Relaxed structures from a DFT study of a Ge vacancy near the interface of pseudomorphic Ge on Si(001)

They can include metastable forms and reference structures, such as a clean host or a free molecule. Learned potentials proposed many of the starting structures, and made any amorphous part.

A periodic cell (Ge119Si120, charge -1, net moment 1 μB), relaxed in HSE06:
239
Lattice="12.174 0 0 0 12.174 0 0 0 33.8162" pbc="T T T"
Ge 7.914 0.607 0.704
Ge 11.564 1.827 0.696
Ge 3.041 3.046 0.704
Ge 6.697 4.264 0.702
Ge 10.348 5.478 0.707
Ge 1.824 6.694 0.705
Ge 5.477 7.914 0.708
Ge 9.131 9.133 0.705
Ge 0.607 10.349 0.707
Ge 4.258 11.563 0.702
Ge 12.169 0.006 2.168
Ge 3.647 1.216 2.166
Ge 7.308 2.437 2.166
Ge 10.96 3.647 2.168
Ge 2.429 4.869 2.175
Ge 6.085 6.086 2.175
Ge 9.737 7.306 2.172
Ge 1.218 8.521 2.172
Ge 4.87 9.741 2.175
Ge 8.525 10.958 2.176
Ge 1.816 0.622 3.63
Ge 5.477 1.827 3.615
Ge 9.139 3.031 3.63
Ge 0.604 4.258 3.64
Ge 4.256 5.481 3.635
Ge 7.914 6.693 3.635
Ge 11.564 7.914 3.633
Ge 3.041 9.134 3.635
Ge 6.699 10.346 3.635
Ge 10.351 11.569 3.64
Ge 6.093 0.012 5.083
Ge 9.739 1.214 5.115
Ge 1.216 2.44 5.115
Ge 4.862 3.641 5.083
Ge 8.532 4.857 5.085
Ge 12.159 6.086 5.101
Ge 3.653 7.31 5.1
Ge 7.302 8.517 5.1
Ge 10.97 9.741 5.1
Ge 2.423 10.97 5.085
Ge 6.704 4.225 6.526
Ge 4.251 11.603 6.526
Ge 7.907 0.595 6.573
Ge 11.564 1.827 6.585
Ge 3.048 3.059 6.573
Ge 10.336 5.476 6.573
Ge 1.815 6.702 6.556
Ge 5.478 7.914 6.57
Ge 9.14 9.126 6.556
Ge 0.619 10.351 6.573
Ge 3.649 1.227 8.033
Ge 7.306 2.426 8.033
Ge 10.967 3.666 8.049
Ge 2.456 4.901 8.033
Ge 6.112 6.042 7.978
Ge 9.73 7.309 8.039
Ge 1.225 8.518 8.039
Ge 4.843 9.786 7.977
Ge 8.499 10.927 8.032
Ge 12.162 12.162 8.049
Ge 1.829 0.587 9.503
Ge 5.477 1.827 9.507
Ge 9.126 3.067 9.504
Ge 0.644 4.277 9.503
Ge 4.299 5.529 9.489
Ge 7.871 6.73 9.488
Ge 11.565 7.914 9.503
Ge 3.085 9.097 9.489
Ge 6.656 10.3 9.489
Ge 10.311 11.55 9.503
Ge 4.925 3.696 10.949
Ge 6.03 12.131 10.949
Ge 9.711 1.221 10.955
Ge 1.244 2.432 10.955
Ge 8.56 4.928 10.953
Ge 0.184 6.152 10.968
Ge 4.157 7.471 10.976
Ge 6.798 8.358 10.975
Ge 10.77 9.676 10.968
Ge 2.395 10.9 10.952
Ge 7.85 0.651 12.407
Ge 11.564 1.827 12.402
Ge 3.105 3.002 12.407
Ge 10.442 5.542 12.397
Ge 2.139 6.773 12.389
Ge 8.816 9.054 12.389
Ge 0.513 10.286 12.397
Ge 6.677 4.487 12.455
Ge 4.278 11.34 12.455
Ge 3.688 1.11 13.841
Ge 7.267 2.544 13.841
Ge 5.953 6.531 13.752
Ge 5.001 9.296 13.752
Ge 10.973 3.677 13.852
Ge 2.526 4.868 13.865
Ge 9.681 7.317 13.867
Ge 1.273 8.51 13.867
Ge 8.428 10.96 13.865
Ge 12.156 12.151 13.852
Ge 1.829 0.588 15.304
Ge 5.477 1.827 15.313
Ge 9.125 3.065 15.304
Ge 0.644 4.282 15.293
Ge 4.352 5.516 15.315
Ge 7.838 6.683 15.313
Ge 11.564 7.914 15.284
Ge 3.116 9.144 15.313
Ge 6.603 10.311 15.315
Ge 10.311 11.545 15.293
Ge 9.727 1.216 16.756
Ge 1.228 2.437 16.756
Ge 4.877 3.66 16.779
Ge 8.503 4.877 16.782
Ge 12.164 6.091 16.769
Ge 3.63 7.296 16.794
Ge 7.324 8.531 16.794
Ge 10.964 9.736 16.769
Ge 2.452 10.951 16.782
Ge 6.077 12.167 16.779
Si 7.911 0.603 18.178
Si 11.564 1.827 18.158
Si 3.044 3.05 18.178
Si 6.696 4.249 18.198
Si 10.34 5.479 18.177
Si 1.81 6.696 18.193
Si 5.477 7.914 18.181
Si 9.145 9.132 18.193
Si 0.615 10.349 18.177
Si 4.259 11.578 18.198
Si 0 0.005 19.526
Si 3.648 1.228 19.544
Si 7.306 2.425 19.544
Si 10.955 3.648 19.525
Si 2.424 4.867 19.539
Si 6.084 6.088 19.537
Si 9.745 7.302 19.542
Si 1.21 8.525 19.542
Si 4.871 9.739 19.538
Si 8.53 10.96 19.539
Si 1.821 0.613 20.895
Si 5.477 1.827 20.901
Si 9.134 3.04 20.895
Si 0.602 4.255 20.896
Si 4.256 5.478 20.893
Si 7.912 6.694 20.895
Si 11.564 7.914 20.904
Si 3.042 9.133 20.895
Si 6.698 10.349 20.893
Si 10.353 11.572 20.896
Si 9.742 1.219 22.258
Si 1.213 2.434 22.258
Si 4.868 3.655 22.255
Si 8.524 4.869 22.252
Si 0 6.084 22.255
Si 3.65 7.305 22.252
Si 7.305 8.522 22.252
Si 10.955 9.743 22.255
Si 2.431 10.958 22.252
Si 6.087 12.172 22.255
Si 7.913 0.61 23.612
Si 11.564 1.826 23.618
Si 3.042 3.043 23.612
Si 6.696 4.262 23.61
Si 10.347 5.478 23.613
Si 1.826 6.694 23.612
Si 5.477 7.914 23.609
Si 9.129 9.133 23.612
Si 0.608 10.349 23.613
Si 4.258 11.565 23.61
Si -0.001 -0.001 24.973
Si 3.651 1.217 24.97
Si 7.303 2.436 24.97
Si 10.956 3.654 24.973
Si 2.435 4.869 24.971
Si 6.087 6.088 24.968
Si 9.739 7.306 24.969
Si 1.216 8.521 24.969
Si 4.868 9.739 24.968
Si 8.52 10.958 24.971
Si 1.826 0.609 26.329
Si 5.477 1.827 26.328
Si 9.129 3.044 26.329
Si 0.608 4.262 26.329
Si 4.261 5.479 26.327
Si 7.912 6.697 26.327
Si 11.564 7.914 26.327
Si 3.042 9.13 26.327
Si 6.693 10.348 26.327
Si 10.346 11.565 26.329
Si 6.086 0 27.686
Si 9.738 1.218 27.687
Si 1.217 2.435 27.687
Si 4.869 3.653 27.686
Si 8.52 4.871 27.686
Si -0.001 6.088 27.686
Si 3.652 7.304 27.685
Si 7.303 8.523 27.685
Si 10.956 9.739 27.686
Si 2.434 10.956 27.686
Si 7.912 0.609 29.044
Si 11.564 1.827 29.044
Si 3.043 3.044 29.044
Si 6.695 4.262 29.044
Si 10.347 5.48 29.044
Si 1.826 6.696 29.043
Si 5.477 7.914 29.044
Si 9.129 9.131 29.043
Si 0.608 10.348 29.044
Si 4.26 11.565 29.044
Si 0 0 30.401
Si 3.652 1.217 30.402
Si 7.303 2.436 30.402
Si 10.955 3.653 30.401
Si 2.435 4.871 30.402
Si 6.087 6.088 30.403
Si 9.738 7.306 30.402
Si 1.217 8.521 30.402
Si 4.868 9.739 30.403
Si 8.52 10.956 30.402
Si 1.826 0.608 31.759
Si 5.477 1.827 31.762
Si 9.129 3.045 31.759
Si 0.608 4.262 31.759
Si 4.261 5.479 31.761
Si 7.913 6.698 31.762
Si 11.564 7.914 31.761
Si 3.042 9.129 31.762
Si 6.694 10.348 31.761
Si 10.347 11.565 31.759
Si 6.086 0 33.115
Si 9.737 1.218 33.111
Si 1.218 2.436 33.111
Si 4.869 3.653 33.115
Si 8.523 4.872 33.114
Si 12.173 6.087 33.115
Si 3.652 7.304 33.117
Si 7.303 8.524 33.117
Si 10.956 9.74 33.115
Si 2.432 10.955 33.114

A periodic cell (Ge119Si120, charge -2), relaxed in HSE06:
239
Lattice="12.174 0 0 0 12.174 0 0 0 33.8162" pbc="T T T"
Ge 7.914 0.607 0.707
Ge 11.564 1.827 0.702
Ge 3.041 3.046 0.707
Ge 6.696 4.265 0.705
Ge 10.348 5.478 0.712
Ge 1.823 6.695 0.709
Ge 5.478 7.913 0.71
Ge 9.132 9.132 0.709
Ge 0.607 10.349 0.712
Ge 4.259 11.562 0.705
Ge 12.169 0.006 2.176
Ge 3.648 1.215 2.169
Ge 7.307 2.438 2.169
Ge 10.96 3.648 2.176
Ge 2.43 4.87 2.18
Ge 6.085 6.087 2.179
Ge 9.739 7.306 2.179
Ge 1.216 8.521 2.179
Ge 4.87 9.74 2.179
Ge 8.525 10.958 2.181
Ge 1.819 0.622 3.636
Ge 5.478 1.826 3.621
Ge 9.136 3.032 3.636
Ge 0.605 4.261 3.648
Ge 4.256 5.482 3.641
Ge 7.913 6.695 3.641
Ge 11.564 7.914 3.645
Ge 3.042 9.132 3.641
Ge 6.699 10.345 3.641
Ge 10.35 11.566 3.648
Ge 6.091 0.011 5.089
Ge 9.734 1.212 5.12
Ge 1.221 2.441 5.12
Ge 4.864 3.642 5.089
Ge 8.53 4.859 5.092
Ge 12.166 6.088 5.115
Ge 3.654 7.31 5.111
Ge 7.301 8.517 5.111
Ge 10.963 9.739 5.115
Ge 2.425 10.968 5.092
Ge 6.703 4.23 6.535
Ge 4.252 11.597 6.535
Ge 7.904 0.589 6.583
Ge 11.564 1.827 6.582
Ge 3.051 3.064 6.583
Ge 10.335 5.478 6.58
Ge 1.822 6.704 6.576
Ge 5.478 7.914 6.583
Ge 9.133 9.123 6.576
Ge 0.62 10.349 6.58
Ge 3.649 1.226 8.036
Ge 7.306 2.427 8.036
Ge 10.973 3.663 8.047
Ge 6.112 6.044 7.995
Ge 4.844 9.783 7.995
Ge 12.156 12.164 8.047
Ge 2.474 4.906 8.055
Ge 9.724 7.301 8.057
Ge 1.231 8.526 8.057
Ge 8.48 10.922 8.055
Ge 1.819 0.598 9.501
Ge 5.477 1.827 9.509
Ge 9.136 3.055 9.501
Ge 0.644 4.286 9.505
Ge 4.31 5.551 9.527
Ge 7.869 6.718 9.515
Ge 11.565 7.914 9.511
Ge 3.086 9.11 9.515
Ge 6.646 10.276 9.527
Ge 10.311 11.541 9.505
Ge 9.713 1.209 10.957
Ge 1.242 2.444 10.957
Ge 4.944 3.695 10.957
Ge 8.557 4.893 10.961
Ge 0.186 6.156 10.978
Ge 4.166 7.502 11.025
Ge 6.789 8.325 11.025
Ge 10.769 9.671 10.978
Ge 2.397 10.934 10.961
Ge 6.011 12.132 10.957
Ge 7.862 0.593 12.405
Ge 11.564 1.827 12.402
Ge 3.093 3.06 12.405
Ge 10.442 5.529 12.396
Ge 2.129 6.802 12.406
Ge 8.826 9.025 12.406
Ge 0.513 10.298 12.396
Ge 6.712 4.397 12.493
Ge 4.244 11.429 12.493
Ge 5.995 6.495 13.625
Ge 4.959 9.332 13.626
Ge 3.662 1.189 13.839
Ge 7.293 2.464 13.84
Ge 10.979 3.672 13.856
Ge 2.532 4.907 13.874
Ge 9.68 7.287 13.879
Ge 1.275 8.54 13.879
Ge 8.422 10.92 13.874
Ge 12.15 12.155 13.856
Ge 1.824 0.605 15.307
Ge 5.477 1.827 15.319
Ge 9.13 3.048 15.307
Ge 0.65 4.29 15.294
Ge 4.41 5.532 15.273
Ge 7.808 6.637 15.288
Ge 11.564 7.914 15.28
Ge 3.146 9.191 15.288
Ge 6.544 10.294 15.272
Ge 10.304 11.537 15.294
Ge 3.652 7.311 16.748
Ge 7.302 8.516 16.748
Ge 9.731 1.208 16.762
Ge 1.224 2.445 16.762
Ge 4.882 3.678 16.764
Ge 8.509 4.87 16.779
Ge 12.169 6.096 16.768
Ge 10.96 9.732 16.768
Ge 2.445 10.958 16.78
Ge 6.073 12.149 16.764
Si 7.901 0.6 18.169
Si 11.564 1.827 18.164
Si 3.054 3.053 18.169
Si 6.698 4.247 18.194
Si 10.343 5.475 18.174
Si 1.834 6.703 18.165
Si 5.477 7.914 18.167
Si 9.121 9.124 18.165
Si 0.611 10.353 18.175
Si 4.256 11.58 18.194
Si 12.172 0.003 19.528
Si 3.65 1.23 19.539
Si 7.304 2.423 19.539
Si 10.957 3.65 19.527
Si 2.431 4.874 19.525
Si 6.086 6.09 19.529
Si 9.737 7.304 19.527
Si 1.217 8.523 19.526
Si 4.869 9.737 19.529
Si 8.523 10.953 19.525
Si 1.823 0.613 20.891
Si 5.477 1.827 20.899
Si 9.132 3.041 20.891
Si 0.609 4.258 20.888
Si 4.26 5.479 20.887
Si 7.911 6.695 20.889
Si 11.564 7.914 20.885
Si 3.043 9.132 20.888
Si 6.695 10.348 20.887
Si 10.345 11.569 20.888
Si 8.522 4.87 22.247
Si 12.172 6.087 22.245
Si 3.65 7.305 22.247
Si 7.304 8.523 22.247
Si 10.956 9.741 22.245
Si 2.432 10.957 22.247
Si 9.739 1.217 22.252
Si 1.216 2.436 22.252
Si 4.868 3.656 22.251
Si 6.086 12.171 22.251
Si 7.911 0.61 23.61
Si 11.564 1.827 23.61
Si 3.043 3.044 23.609
Si 6.696 4.263 23.608
Si 10.348 5.479 23.606
Si 1.825 6.695 23.605
Si 5.477 7.914 23.605
Si 9.13 9.132 23.605
Si 0.607 10.349 23.607
Si 4.259 11.564 23.608
Si -0.001 0 24.968
Si 3.652 1.217 24.967
Si 7.303 2.436 24.967
Si 10.955 3.653 24.968
Si 2.433 4.87 24.967
Si 6.087 6.089 24.966
Si 9.739 7.306 24.965
Si 1.216 8.521 24.965
Si 4.868 9.738 24.966
Si 8.521 10.957 24.967
Si 1.826 0.609 26.326
Si 5.477 1.827 26.326
Si 9.129 3.045 26.326
Si 0.608 4.261 26.326
Si 4.26 5.479 26.325
Si 7.913 6.697 26.325
Si 11.564 7.914 26.325
Si 3.042 9.13 26.325
Si 6.695 10.348 26.324
Si 10.347 11.566 26.326
Si 6.087 0 27.685
Si 9.738 1.218 27.684
Si 1.217 2.435 27.684
Si 4.868 3.653 27.685
Si 8.521 4.871 27.684
Si 12.172 6.088 27.684
Si 3.651 7.305 27.684
Si 7.303 8.523 27.684
Si 10.956 9.739 27.684
Si 2.434 10.956 27.684
Si 7.912 0.609 29.044
Si 11.564 1.827 29.043
Si 3.043 3.044 29.044
Si 6.694 4.262 29.043
Si 10.347 5.479 29.043
Si 1.825 6.696 29.042
Si 5.478 7.914 29.043
Si 9.13 9.131 29.043
Si 0.608 10.348 29.043
Si 4.261 11.565 29.043
Si 0 0 30.401
Si 3.652 1.217 30.402
Si 7.303 2.436 30.402
Si 10.955 3.653 30.402
Si 2.434 4.87 30.402
Si 6.087 6.088 30.403
Si 9.738 7.306 30.402
Si 1.216 8.521 30.402
Si 4.868 9.739 30.403
Si 8.521 10.957 30.402
Si 1.826 0.608 31.761
Si 5.478 1.827 31.763
Si 9.129 3.045 31.761
Si 0.607 4.262 31.761
Si 4.26 5.479 31.762
Si 7.913 6.698 31.763
Si 11.564 7.914 31.763
Si 3.042 9.129 31.763
Si 6.695 10.348 31.762
Si 10.348 11.565 31.761
Si 6.087 0 33.117
Si 9.737 1.218 33.114
Si 1.218 2.435 33.114
Si 4.868 3.654 33.117
Si 8.523 4.872 33.117
Si 12.172 6.087 33.118
Si 3.651 7.304 33.119
Si 7.304 8.523 33.119
Si 10.957 9.741 33.118
Si 2.432 10.955 33.117
